[r2SCAN+rVV10] adsorbate-free Cu (111) facet, Br atom (bonded to 3 Cu of the surface; one of 2 alike) of reacted Br2 (split into 2 × Br (on Cu)), coverage 1.14 per nm² (remark: other products may be lower): shortest Br–Cu_surf bond distance = 2.48 angstrom, longest Br–Cu(surf) bond length = 2.52 angstrom, Δz above the uppermost heavy atom of the adsorbate-free surface = 2.0 angstrom